With r2SCAN-D4/SMD//B3LYP-D4, we obtain for hydrolytic cleavage of the Si-O linkage of Si(CH2OH)(OH)2-OSiH3 by water, assisted by H3PO4(aq) (cluster model, low-k film or silane monolayer) (3 further explicit waters, etchant at 1 mol/L, associative path) (remark: this method missed its lab check) a Gibbs energy barrier at 25 °C (largest rise from the reactants or any minimum reached first) of 64.4 kJ/mol and a log10 of the Eyring rate per bond in s⁻¹ (25 °C, 1 mol/L of etchant) of 1.5.

With r2SCAN-D4/SMD//B3LYP-D4, we obtain for the aqueous cleavage of the Sn-O bond of Sn(OH)3-OSn(OH)3 (a cluster model of SnO2) by H2O2 (keeping its O-O bond) (3 further explicit waters, etchant at 1 mol/L, a path on which the metal first binds the new group) (remark: this method missed its lab check; the metal has fewer neighbors than in many solids, so may react far more easily than its film; the metal may hold too few waters; ωB97M-V's barriers on metals are below measured ones; forms with a further bridge, which can be much lower, were left out) a Gibbs energy barrier at 25 °C (largest rise from the reactants or any minimum reached first) of 39.8 kJ/mol and a log10 of the Eyring rate per bond in s⁻¹ (25 °C, 1 mol/L of etchant) of 5.8.

Calculations on the aqueous cleavage of the Si-O bond of SiH(SiH3)2-OH (a cluster model of silicon) by acid hydrolysis with H3O⁺ (3 further explicit waters, etchant at 1 mol/L, associative path) with ωB97M-V/C-PCM//B3LYP-D4 (remark: this method missed its lab check; probably too high, as the hydronium must stay beside the bond) yield a Gibbs energy barrier at 25 °C (largest rise from the reactants or any minimum reached first) of 50.1 kJ/mol and a log10 of the Eyring rate per bond in s⁻¹ (25 °C, 1 mol/L of etchant) of 4.0.

Calculations on HF-mediated aqueous Si-O bond scission in Si(C2H5)(CH3)2-OSiH3, modelling a silylated oxide or a low-k film (3 further explicit waters, etchant at 1 mol/L, direct path with no adduct) with ωB97M-V/SMD//B3LYP-D4 (remark: this method missed its lab check) yield a Gibbs energy barrier at 25 °C (largest rise from the reactants or any minimum reached first) of 105.2 kJ/mol, a log10 of the Eyring rate per bond in s⁻¹ (25 °C, 1 mol/L of etchant) of -5.6 and a log10 of the second-order Eyring rate constant per bond in L mol⁻¹ s⁻¹ (25 °C, dilute limit) of -5.6.

Calculations on the aqueous cleavage of the Ge-Ge bond of Ge(OH)2F-GeH3 (a cluster model of germanium) by HF (3 further explicit waters, etchant at 1 mol/L, an alternative to the lowest path found, associative path) with r2SCAN-D4/SMD//B3LYP-D4 (remark: this method missed its lab check; the vibrations don't confirm a saddle; ωB97M-V's barriers for Ge and SiGe are far above those from measured etch rates) yield a Gibbs energy barrier at 25 °C (largest rise from the reactants or any minimum reached first) of 162.8 kJ/mol.

With LC-ωPBE-D3(BJ)/SMD//B3LYP-D4, we obtain for the aqueous oxidation of the Ge-Si bond of Ge(SiH3)(OH)2-SiH3 (a cluster model of SiGe) by H2O2 (no further explicit waters, etchant at 1 mol/L, multistep oxidation) (remark: this method missed its lab check; ωB97M-V's barriers for Ge and SiGe are far above those from measured etch rates) a Gibbs energy barrier at 25 °C (largest rise from the reactants or any minimum reached first) of 129.6 kJ/mol and a log10 of the Eyring rate per bond in s⁻¹ (25 °C, 1 mol/L of etchant) of -9.9.

Calculations on Si(OH)3-Si(OH)3 as a silicon cluster model, Si-Si bond oxidized by HO2⁻(aq) (3 further explicit waters, etchant at 1 mol/L, an alternative to the lowest path found, multistep oxidation) with PBE0-D3(BJ)/SMD//B3LYP-D4 (remark: this method missed its lab check) yield a Gibbs energy barrier at 25 °C (largest rise from the reactants or any minimum reached first) of 33.1 kJ/mol.

Calculations on the reaction of HF2⁻ with Ge(OGeH3)(GeH3)2-GeH3 in water breaking the Ge-Ge bond (cluster model of Ge under native GeOx) (3 further explicit waters, etchant at 1 mol/L, direct path with no adduct) with ωB97M-V/C-PCM//B3LYP-D4 (remark: this method missed its lab check; ωB97M-V's barriers for Ge and SiGe are far above those from measured etch rates) yield a Gibbs energy barrier at 25 °C (largest rise from the reactants or any minimum reached first) of 138.3 kJ/mol and a log10 of the Eyring rate per bond in s⁻¹ (25 °C, 1 mol/L of etchant) of -11.4.

With ωB97M-V/C-PCM//B3LYP-D4, we obtain for the aqueous cleavage of the Si-O bond of Si(OSiH3)(OH)2-OSiH3 (a cluster model of SiO2) by H3PO4 (1 further explicit water, etchant at 1 mol/L, an alternative to the lowest path found, associative path) (remark: this method missed its lab check; a structure keeps a stray imaginary mode) a Gibbs energy barrier at 25 °C (largest rise from the reactants or any minimum reached first) of 88.2 kJ/mol.

With r2SCAN-D4/SMD//B3LYP-D4, we obtain for HF2⁻-mediated Si–Si scission of SiH3-SiH3 (a cluster representing silicon) in aqueous medium (4 further explicit waters, etchant at 1 mol/L, an alternative to the lowest path found, associative path) (remark: this method missed its lab check) a Gibbs energy barrier at 25 °C (largest rise from the reactants or any minimum reached first) of 91.3 kJ/mol.

Calculations on Si-O bond cleavage in Si(C6H5)(OH)2-OSiH3 by HF2⁻ in water (cluster model of a low-k film or silane monolayer) (3 further explicit waters, etchant at 1 mol/L, an alternative to the lowest path found, associative path) with PBE0-D3(BJ)/SMD//B3LYP-D4 (remark: this method missed its lab check) yield a Gibbs energy barrier at 25 °C (largest rise from the reactants or any minimum reached first) of 54.2 kJ/mol.

With ωB97M-V/SMD//B3LYP-D4, we obtain for OH⁻ attack on a Si(OH)2F-OSiH3 cluster representing SiO2 with Si–O bond rupture in aqueous medium (4 further explicit waters, etchant at 1 mol/L, associative path) (remark: this method missed its lab check) a Gibbs energy barrier at 25 °C (largest rise from the reactants or any minimum reached first) of 60.3 kJ/mol, a log10 of the Eyring rate per bond in s⁻¹ (25 °C, 1 mol/L of etchant) of 2.2 and a log10 of the second-order Eyring rate constant per bond in L mol⁻¹ s⁻¹ (25 °C, dilute limit) of 8.2.

Calculations on the aqueous cleavage of the Sn-O bond of Sn(OH)3-OIn(OH)2(H2O) (a cluster model of an oxide of In, Ga, Zn or Sn, such as IGZO or ITO) by H2O2 (keeping its O-O bond) (3 further explicit waters, etchant at 1 mol/L, a path on which the metal first binds the new group) with ωB97M-V/SMD//B3LYP-D4 (remark: this method missed its lab check; the metal has fewer neighbors than in many solids, so may react far more easily than its film; the metal may hold too few waters; ωB97M-V's barriers on metals are below measured ones; forms with a further bridge, which can be much lower, were left out) yield a Gibbs energy barrier at 25 °C (largest rise from the reactants or any minimum reached first) of 53.8 kJ/mol and a log10 of the Eyring rate per bond in s⁻¹ (25 °C, 1 mol/L of etchant) of 3.4.

With r2SCAN-D4/SMD//B3LYP-D4, we obtain for splitting of Si(OH)3–CH3 (a cluster mimicking low-k organosilica) at the Si–C bond by HF2⁻ under aqueous conditions (2 further explicit waters, etchant at 1 mol/L, an alternative to the lowest path found, direct path with no adduct) (remark: this method missed its lab check) a Gibbs energy barrier at 25 °C (largest rise from the reactants or any minimum reached first) of 148.6 kJ/mol.

Calculations on the aqueous cleavage of the Si-Si bond of SiH2(OH)-SiH3 (a cluster model of silicon) by HF2⁻ with NH4⁺ (3 further explicit waters, etchant at 1 mol/L, its parts already together, a second alternative to the lowest path found, associative path) with ωB97M-V/C-PCM//B3LYP-D4 (remark: this method missed its lab check) yield a Gibbs energy barrier at 25 °C (largest rise from the reactants or any minimum reached first) of 78.9 kJ/mol.

With PBE0-D3(BJ)/SMD//B3LYP-D4, we obtain for the aqueous SiF3-N(CH3)2 + HF + H3O⁺ reaction (Si–N cleavage, SiCN cluster model) (3 further explicit waters, etchant at 1 mol/L, its parts already together, an alternative to the lowest path found, associative path) (remark: this method missed its lab check; ωB97M-V's Si-N barriers are far below those from measured etch rates) a Gibbs energy barrier at 25 °C (largest rise from the reactants or any minimum reached first) of 73.2 kJ/mol.

With PBE0-D3(BJ)/SMD//B3LYP-D4, we obtain for the aqueous cleavage of the Si-O bond of Si(OSiH3)(OH)2-OSiH3 (a cluster model of SiO2) by acid hydrolysis with H3O⁺ (6 further explicit waters, etchant at 1 mol/L, associative path) (remark: this method missed its lab check; probably too high, as the hydronium must stay beside the bond) a Gibbs energy barrier at 25 °C (largest rise from the reactants or any minimum reached first) of 81.6 kJ/mol and a log10 of the Eyring rate per bond in s⁻¹ (25 °C, 1 mol/L of etchant) of -1.5.

Calculations on HF2⁻ attack on an In(OH)2(H2O)-NHIn(OH)2(H2O) cluster representing InN with In–N bond rupture in aqueous medium (3 further explicit waters, etchant at 1 mol/L, a path on which the metal first binds the new group) with ωB97M-V/SMD//B3LYP-D4 (remark: this method missed its lab check; the metal has fewer neighbors than in many solids, so may react far more easily than its film; the metal may hold too few waters; ωB97M-V's barriers on metals are below measured ones; forms with a further bridge, which can be much lower, were left out) yield a Gibbs energy barrier at 25 °C (largest rise from the reactants or any minimum reached first) of 60.6 kJ/mol and a log10 of the Eyring rate per bond in s⁻¹ (25 °C, 1 mol/L of etchant) of 2.2.